DFT results

* ordered Sr$_{0.5}$Ca$_{0.5}$S (space group I4$_{1}$/amd): DFT-r2SCAN (remark: doubtful) electron effective mass 0.42 electron masses
* ordered PbSe$_{0.375}$Te$_{0.625}$ (space group P2/m): DFT-PBEsol (remark: doubtful: the gap is so narrow that the bands may be inverted) electron effective mass 0.12 electron masses
* NaZn$_{2}$AlSeS$_{3}$ (space group Cm): optB88-vdW electron effective mass 0.20 electron masses
* BiSbSe$_{2}$Te (space group R3m), 2D slab, 2-layer: PBEsol+D3 electron effective mass 0.10 electron masses
* germanium(IV) sulfide (space group P2$_{1}$/c): DFT-r2SCAN electron effective mass 0.75 electron masses
* Bi$_{4}$Y$_{3}$InO$_{12}$ (space group P1): DFT-PBEsol electron effective mass 1.54 electron masses
* MgSn$_{3}$O$_{4}$ (space group C2/m), 2D slab, 2-layer: r2SCAN+D3(BJ) electron effective mass 0.84 electron masses
* HMgOF (space group Pmn21): DFT-r2SCAN electron effective mass 0.47 electron masses
* K$_{3}$NaH$_{4}$S$_{4}$ (space group P1): TASK electron effective mass 0.68 electron masses
* BaPbZr$_{2}$O$_{6}$ (space group Fm$\bar{3}$m): DFT-PBEsol electron effective mass 0.37 electron masses
* Cs2AgCl7 (space group I4/mmm): DFT-PBEsol electron effective mass 0.42 electron masses
* Y$_{2}$CI$_{2}$ (space group P$\bar{3}$m1), 2D slab, layer count 1: r2SCAN+rVV10 electron effective mass 0.35 electron masses
* Pb2SSe (space group Fmmm): BEEF-vdW (remark: doubtful) electron effective mass 0.15 electron masses
* BaSb$_{2}$Ga$_{2}$O$_{7}$ (space group R32): DFT (LDA) electron effective mass 0.98 electron masses
* CsSrSb (space group P4/nmm): DFT-r2SCAN electron effective mass 0.25 electron masses
* Mg2CdZn2Te5 (space group I-4m2): HSE03 electron effective mass 0.14 electron masses
* ZrPt$_{2}$Se$_{5}$Te (space group Cm), 2D slab, 3-layer: r2SCAN+D3(BJ) (remark: doubtful) electron effective mass 0.81 electron masses
* ZrSn$_{2}$S$_{5}$Se (space group Cm), 2D slab, 2-layer: r2SCAN+D3(BJ) electron effective mass 0.97 electron masses
* germanium monoselenide (space group R$\bar{3}$m), 2D slab, 3-layer: r2SCAN+rVV10 electron effective mass 0.28 electron masses
* K$_{4}$Ba$_{4}$Hg$_{4}$Bi$_{3}$Sb (space group P$\bar{4}$3m): DFT-PBEsol electron effective mass 0.17 electron masses
* K$_{4}$CdBi$_{2}$ (space group R$\bar{3}$m): DFT-PBEsol electron effective mass 0.17 electron masses
* In$_{6}$TeS$_{2}$Se$_{3}$ (space group Cm), 2D slab, 2-layer: DFT (LDA) electron effective mass 0.16 electron masses
* Li$_{4}$Si$_{2}$TeSe$_{4}$S (space group Cm): DFT-PBEsol electron effective mass 0.55 electron masses
* Al$_{3}$InGa$_{6}$P$_{10}$ (space group P1): optB88-vdW (remark: doubtful) electron effective mass 0.39 electron masses
* AgZnPSO3 (space group P1): DFT-PBEsol electron effective mass 0.34 electron masses
* RbKNa$_{2}$Se$_{2}$ (space group P4mm): optB88-vdW electron effective mass 0.24 electron masses
* In$_{4}$Al$_{2}$P$_{3}$SbAs$_{2}$ (space group R3): MS0 electron effective mass 0.11 electron masses
* ScSiSe$_{3}$ (space group R$\bar{3}$), 2D slab, 4-layer: HSE06+D3(BJ) electron effective mass 0.49 electron masses
* Cu2CdGeSeS3 (space group Cm): DFT-PBEsol (remark: doubtful: the gap is so narrow that the bands may be inverted) electron effective mass 0.05 electron masses
* CsTaAsPO$_{8}$ (space group Cm): DFT-r2SCAN (remark: doubtful: two programs disagree under PBEsol) electron effective mass 1.74 electron masses
* LuTeH (space group P$\bar{6}$m2): DFT-HSE06 electron effective mass 0.28 electron masses
* Sr$_{5}$TaSb$_{3}$O$_{15}$ (space group P3m1): GAM electron effective mass 0.43 electron masses